DFT results

1. CaNbO3 in Pnma, (120) surface: DFT-r2SCAN surface energy per unit area 1.46 J/m2
2. Cd6MnO8 (311) surface in Fm-3m: DFT-r2SCAN (remark: may be polar) surface energy per unit area 1.21 J/m2
3. B20 RuGe in P213, (100) surface: DFT-r2SCAN surface energy per unit area 1.77 J/m2
4. Na2Zn2O3 (110) surface in P4_32_12: DFT-r2SCAN surface energy per unit area 0.78 J/m2
5. Pt2S3 (platinum sesquisulfide) in Pmmn, (001) face: r2SCAN+rVV10 surface energy per unit area 0.16 J/m2
6. Ni2Ga (10-13) surface in P6_3/mmc, ISPIN = 1: DFT-r2SCAN surface energy per unit area 1.89 J/m2
7. ZnGeAsP (121) surface in I2_12_12_1: DFT-r2SCAN surface energy per unit area 0.86 J/m2
8. Rb2In2As2O (001) surface in C2/m: r2SCAN+rVV10 surface energy per unit area 0.28 J/m2